First-principles data

cubic ruthenium monosilicide [Pm-3m], gallium interstitial; RPBE on r²SCAN geometries (remark: not checked against measurements; it pushes an atom of Si off its site); heat of solution of Ga from bulk gallium: 6.15 eV
amorphous InGaZnO4, In atom (neighbours O at 2.09, 2.10, 2.12, 2.13 and 2.22 Å; nearest metal Zn at 2.91 Å; 5.07 Å from the defect) at an O vacancy holding one H (charge 0; as H on metal; the missing O was bonded to 1 Ga and 2 Zn; nearest metals Ga at 1.9 Å, Zn at 1.9 Å, Zn at 2.2 Å, Zn at 3.4 Å and Ga at 3.8 Å); HSE06 on r²SCAN geometries (remark: a learned potential made the glass; it may ionize in a larger cell; this form is never the stable one in HSE06); atomic s spin population ρs in the PAW sphere: 0.007 electrons; p-electron spin moment of the atom within its PAW sphere: 0.003 electrons; local d spin magnetization in the PAW sphere: 0.001 electrons
the reaction SiH4* → SiH3* + H* on Si-terminated TaSi2(10-12) precovered with 3.9 N(CH3)2 per nm², 1.53 nm² cell; r²SCAN+rVV10//rev-vdW-DF2 (remark: the same calculation in rev-vdW-DF2 missed its lab check on clean surfaces' barriers; the surface itself rearranges; the layer rearranges into a higher form than its reference, and a lower one may exist); reverse barrier height, Eb,rev, from products at infinite separation on the surface: 0.63 eV
amorphous In-Zn oxide (In:Zn = 5:1), In atom (bonded to 5 O and 1 H; to 6 O without the defect; 2.27 Å from the defect) at interstitial H (charge -1; as H on metal; nearest metals In at 1.8 Å, In at 2.3 Å, In at 2.4 Å, In at 3.6 Å and In at 3.7 Å); LAK on r²SCAN geometries (remark: such values missed their lab check, which had only other elements; a learned potential made the glass; usually not the lowest form at this charge; includes a lasting rearrangement of the glass; the sign means little, as η is near 1); C_Q (e²qQ/h) of ¹¹⁵In: -153 MHz
cubic gallium(III) phosphide [F-43m], Si on P's site at the P core of the Lomer edge dislocation, Burgers vector 1/2⟨110⟩, line along ⟨110⟩, glide plane (001), core structure: 5/7 ring, one defect per 15.4 Å of line; dielectric-dependent r²SCAN hybrid on r²SCAN geometries (remark: the same calculation in r2SCAN missed its lab check in Si; includes the potential of a charged line, which depends on the cell; the crystal between the cell's cores is strongly sheared); defect–dislocation binding energy for q = -1, positive for attraction: 1.02 eV
amorphous oxide of In and Ga in the atomic ratio 1:2, O atom (bonded to 1 In and 2 Ga; 3.17 Å from the defect) at an O vacancy (charge +2; the missing O was bonded to 2 Ga; nearest metals Ga at 2.2 Å, Ga at 2.7 Å, Ga at 2.9 Å, In at 3.4 Å and In at 3.5 Å); r²SCAN (remark: such values missed their lab check; a learned potential made the glass); ¹⁷O quadrupole coupling C_Q (eQV_zz/h): 5.06 MHz; electric field gradient asymmetry parameter: 0.40
an extra Cl atom in amorphous TaC, in one cell, at the most stable site, with nearby atoms Ta 2.57, Ta 2.57, Ta 2.60, Ta 2.61, C 2.84, C 2.90 Å away; r²SCAN (remark: a most stable site has a host atom moved to another place, and a lower one may have been missed; a learned potential made the glass); lowest of the three normal-mode frequencies of chlorine in a rigid host: 206 cm-1; median of the three chlorine vibration frequencies in the frozen-host approximation: 229 cm-1; highest of the three Cl vibrational frequencies with host atoms fixed: 312 cm-1
SiCl3CH3* → SiCl2CH3* + Cl* on Si/Ti-terminated Ti5Si3(0001); rev-vdW-DF2 (remark: this method missed its lab check; the program warned about an electronic state; no saddle was found on the path); energy barrier of the proposed pathway from the adsorbed reactant: 0.00 eV; top of the proposed energy profile, with the gas-phase reactant as the zero of energy: -1.04 eV
amorphous Ga-Zn oxide (Ga:Zn = 1:2), Zn atom (bonded to 4 O at 1.87 to 2.06 Å), defect-free, quenched sample 4; LAK on r²SCAN geometries (remark: such values missed their lab check; a learned potential made the glass); ⁶⁷Zn C_Q: -23.5 MHz
amorphous In-Ga-Zn oxide (In:Ga:Zn = 3:2:1), O atom (bonded to 1 In and 2 Ga; 3.02 Å from the defect) at an O vacancy (charge 0; the missing O was bonded to 1 In and 2 Ga; nearest metals In at 1.7 Å, Ga at 1.8 Å, Ga at 2.6 Å, Ga at 3.1 Å and In at 3.8 Å); r²SCAN (remark: not checked against measurements; a learned potential made the glass; with the core hole its sign may differ); O 1s binding energy shift in the initial-state approximation, relative to the O mean in the pristine film: -0.08 eV; O 1s binding energy shift in the initial-state approximation, relative to the same atom without the defect: -0.06 eV
Co substituting for Al at the Σ5 (210)[001] symmetric tilt grain boundary in NiAl with the CsCl structure, substituting for Al 3.5 Å from the boundary plane, one solute atom per 0.73 nm²; r²SCAN (remark: not checked against measurements); energy of the segregated solute minus that of the solute on a substitutional site in bulk NiAl: -0.04 eV
bare Pd(111) surface, C atom (in C5MoO5; bonded to O and Mo, and to Pd of the surface; one of 3 alike) of reacted Mo(CO)6 (split into C5MoO5 (on Pd) and CO (on Pd)), coverage 0.95 per nm²; r²SCAN ΔSCF on r²SCAN+rVV10 geometries (remark: not checked against measurements; other products may be lower); C 1s core-level shift (work function of the adsorbate-free surface added) with respect to C bound to O and Mo in gaseous molybdenum hexacarbonyl: -2.77 eV; initial-state part of the C 1s shift (relative to C bonded to O and Mo in gaseous hexacarbonylmolybdenum, after adding the adsorbate-free surface's work function): -0.08 eV; final-state (screening) part of the C 1s shift (relative to C bonded to O and Mo in gaseous hexacarbonylmolybdenum, after adding the adsorbate-free surface's work function): -2.69 eV
hexagonal dipalladium silicide [P-62m], substitutional beryllium impurity at the palladium site, the lowest of the inequivalent sites, rich limits set by the pure elements or spontaneous vacancies, ignoring other compounds; r²SCAN (remark: not checked against measurements); heat of solution of bulk beryllium at the Pd-rich limit: 1.11 eV; heat of solution of bulk beryllium at the Si-rich limit: 0.08 eV
bixbyite In2O3 [Ia-3], Mo on In's site next to N on O's site, charge +2, on the In site with 6 O at 2.13 to 2.23 Å, atom: Mo with 1 N at 1.75 Å and 5 O at 1.90 to 2.35 Å, part of the defect; PBEsol ΔSCF on r²SCAN geometries (remark: such values missed their lab check, which had only other elements; less sure, as charge may have moved towards the hole); Mo 3d core-level shift with respect to Mo_In in the +3 charge state: -1.12 eV
gas-phase formation of Sn(CH3O)3(CH3) and CH4 from Sn(CH3O)2(CH3)2 and CH3OH by protonolysis; PW6B95-D3(BJ)//ωB97X-D3(BJ); enthalpy of reaction at 298 K: -47.4 kJ/mol
the gas-phase oxidative addition RhH(CO)3 + HBr → RhH2Br(CO)3; transition-state theory with Eckart tunneling on PBE0-D3(BJ)//ωB97X-D3(BJ) (remark: the same calculation in ωB97M-V missed its lab check on rates; may be far slower at low pressure); base-10 logarithm of the limiting high-pressure rate constant k∞ in cm³ molecule⁻¹ s⁻¹ at 100 °C: -15.0; base-10 logarithm of the limiting high-pressure rate constant k∞ in cm³ molecule⁻¹ s⁻¹ at 200 °C: -14.6; base-10 logarithm of the limiting high-pressure rate constant k∞ in cm³ molecule⁻¹ s⁻¹ at 300 °C: -14.4; base-10 logarithm of the limiting high-pressure rate constant k∞ in cm³ molecule⁻¹ s⁻¹ at 400 °C: -14.2
diamond cubic Si [Fd-3m], B on Si's site next to Ga on Si's site, charge 0, atom: Si with 3 Si at 2.34 to 2.37 Å and 1 Ga at 2.41 Å, 2.4 Å from the defect; HSE06 ΔSCF on r²SCAN geometries (remark: such values missed their lab check; the ground state's spin is unsure; HSE06 may give another structure; one k-point can split like atoms by about 0.3 eV; the frozen core may make Si's shifts 10 to 20% too large); Si 2p core-level shift (CLS) referenced to the ideal bulk crystal: -0.53 eV
otherwise clean InN(11-20) surface, reaction OH* → O* + H* (decomposition of an adsorbed fragment; the group's H moves to a surface N atom that is three or more bonds from its site, and its O atom bonds to a surface In atom that is two bonds from its site) at two bonded surface atoms (In-OH and N-H), 1.40 nm² cell; transition-state theory on ωB97M-V//r²SCAN+rVV10 (remark: r2SCAN+rVV10 missed its lab check on barriers; the reference surface relaxed to a lower form); common logarithm of the reaction rate constant over the barrier (s⁻¹) at T = 400 °C: 5.7; common logarithm of the reaction rate constant over the barrier (s⁻¹) at T = 550 °C: 6.9; common logarithm of the reaction rate constant over the barrier (s⁻¹) at T = 700 °C: 7.7
N2O(ads) → NO(ads) + N(ads) on Mo(110) at a CH2CHCHCH2 precoverage of 1.8 nm⁻², 1.12 nm² cell; harmonic transition-state theory on RPBE//rev-vdW-DF2 (remark: the layer rearranges into a lower form than its reference; the layer has a lower arrangement that the search missed; the layer rearranges into a higher form than its reference, and a lower one may exist); common logarithm of the rate constant of the back reaction in s⁻¹ per site, at 300 °C and unit coverages: -10.1
N vacancy plus H close to the interface between Al2O3 and the (0001) face of GaN, 0.9 Å into the GaN from interface 2, the N face, (000-1), of GaN against Al2O3; HSE06 (remark: one site in one model; includes a wider rearrangement of the stack; the passivant doesn't stay bonded at the defect; an unsure charge correction; not checked against measurements); ΔE_rxn for passivation at EF = (EC + EV)/2 of GaN (molecular H2 reservoir, negative = exothermic): -0.05 eV
gallium(III) arsenide, carbon interstitial, net spin 1 μB at charge +1 and 2 μB at charge 0, in a metastable form at charge +1; HSE06 + one-dimensional multiphonon theory (remark: the spin is unsure; such values missed their lab check badly, and real capture can be far faster); hole trapping cross-section at room temperature, direct multiphonon mechanism, trap charge 0 before capture: 7.8e-15 cm²; hole trapping cross-section at 150 K, direct multiphonon mechanism, trap charge 0 before capture: 9e-15 cm²; hole trapping cross-section at 450 K, direct multiphonon mechanism, trap charge 0 before capture: 6.6e-15 cm²; Cp (300 K, direct multiphonon capture, defect charge q = 0 before capture): 1.2e-07 cm³/s; activation energy of the hole capture cross section near 300 K for charge state 0: -0.01 eV
TaCl5 adsorbed on fluorinated anatase TiO2(101), with 5.2 terminal F and 5.2 bridging F per nm², coverage 0.86 per nm², intact; RPBE-D3//r²SCAN+rVV10 (remark: not checked against measurements); binding energy to the surface (negative if bound): -0.48 eV
a-In–Ga–Zn–O with cation ratio In:Ga:Zn = 1:4:1, Ga atom (bonded to 5 O; 2.38 Å from the defect) (the higher in coupling of 2 such) at interstitial H (charge +1; as a hydroxyl; nearest metals Ga at 2.4 Å, Ga at 2.4 Å, Zn at 2.4 Å, Ga at 2.8 Å and Zn at 3.1 Å); HSE06 on r²SCAN geometries (remark: such values missed their lab check; a learned potential made the glass); quadrupole interaction constant C_Q of the ⁷¹Ga nucleus: 16.6 MHz
β-Si3N4 [P63/m], Rh on Si's site, charge -1, spin 1, about C1 symmetry, nucleus: Si with 4 N at 1.66 to 1.75 Å, 3.11 Å from the atom with the most spin; PBEsol on HSE06 geometries; site spin magnetisation (Voronoi-cell integration): 0.018 electrons
4H-carborundum, vacancy-hydrogen pair (V_Si–H_i), on the hexagonal site of Si, net spin 1 μB at charge 0 and 2 μB at charge -1; DD-r²SCAN (remark: may be a broken-symmetry spin state; the spin is unsure; such barriers missed their lab check, and real ones can be far lower); classical barrier for electron capture at charge state 0 (configuration-coordinate diagram): 2.28 eV; Marcus barrier for electron capture in charge state 0: 2.16 eV; classical hole-capture energy barrier from the crossing of the configuration-coordinate curves, initial charge -1: 1.93 eV; Marcus barrier for hole capture in charge state -1: 1.78 eV
bare (10-10) surface of GaN, ordered monolayer of the amine C18H39N (R-NH2 → RNH2*, R = octadecyl), 4.06 molecules per nm², 2 per cell; r²SCAN+rVV10 on rev-vdW-DF2 geometries (remark: not checked against measurements; protons moved, so the layer isn't quite the equation's product); energy of reaction per attached molecule starting from the unfunctionalised substrate and the gas (negative if downhill): -3.51 eV
alpha-aluminium oxide, magnesium-zinc pair (Mg_Al–Zn_Al), charge -1, spin 1/2, about C1 symmetry, nucleus: Al with 6 O at 1.86 to 1.97 Å, 1.86 Å from the atom with the most spin; PBEsol on HSE06 geometries (remark: HSE06, which gave the structure, may spread the hole too far); ²⁷Al quadrupolar coupling constant: -1.16 MHz; site spin magnetisation (Voronoi-cell integration): -0.002 electrons
sinoite (disilicon dinitride oxide), oxygen antisite on the nitrogen site, net spin 1 μB at charge -2 and 0 μB at charge -3; r²SCAN (remark: one charge is never the lowest (negative U); one vibration describes it poorly; such barriers missed their lab check, and real ones can be far lower); classical barrier for electron capture at charge state -2 (configuration-coordinate diagram): 0.36 eV; Marcus barrier for electron capture in charge state -2: 0.24 eV; Marcus barrier for hole capture in charge state -3: 2.41 eV
unsaturated bond on a Si atom bonded to three C atoms, close to the interface of SiO2 on the polar faces of 4H-SiC, model 3, 0.6 Å into the 4H-SiC from interface 1, the Si face, (0001), of 4H-SiC against SiO2, total charge 0, reaction: Si• + HF → Si-F + H; HISS + transition-state theory with a kT/h prefactor (remark: one path at one site in one model; the released atom ends up bonded, not free; not checked against measurements); base-10 logarithm of the zero-point-corrected forward rate in s⁻¹ at 125 °C: -1.0; base-10 logarithm of the zero-point-corrected forward rate in s⁻¹ at 400 °C: 4.9; log10 of the ZPE-corrected reverse rate constant in s⁻¹ at 125 °C: -38.4; log10 of the ZPE-corrected reverse rate constant in s⁻¹ at 400 °C: -17.2
monoclinic hafnium dioxide, sulfur-lithium pair (S_O–Li_i), charge +1, on the O site with 3 Hf at 2.04 to 2.14 Å; r²SCAN (remark: such values missed their lab check, which had only other elements; the frozen core may make Hf's shifts 10 to 20% too large); initial-state Hf 4f BE shift vs. pristine bulk (one atom, 2.0 Å from defect center): 0.09 eV; initial-state Hf 4f BE shift vs. pristine bulk (one atom, 2.4 Å from defect center): 0.29 eV; initial-state Hf 4f BE shift vs. pristine bulk (one atom, 3.0 Å from defect center): 0.08 eV; initial-state Hf 4f BE shift vs. pristine bulk (one atom, 3.3 Å from defect center): 0.34 eV; initial-state Hf 4f BE shift vs. pristine bulk (one atom, 3.6 Å from defect center): 0.35 eV; initial-state Hf 4f BE shift vs. pristine bulk (one atom, 4.1 Å from defect center): 0.18 eV
hexagonal Al3Y [P63/mmc], chlorine-vacancy pair (Cl_i–V_Y); PBEsol + defect scattering theory (remark: not checked against measurements; another form may be the real one); direction-averaged residual resistivity per atomic percent in the dilute limit: 54.2 μΩ cm per at.%
gas-phase silylation Ni(dmap)2 + SiH2Cl2 → Ni(SiHCl2)(dmap) + Hdmap, Hdmap: 1-dimethylamino-2-propanol, dmap: 1-dimethylamino-2-propoxide; ωB97X-D3(BJ) (remark: a ground state's spin is unsure); entropy change of the reaction at 298 K and 1 bar: 69.2 J/(mol K); ΣZPE(products) − ΣZPE(reactants): 1.5 kJ/mol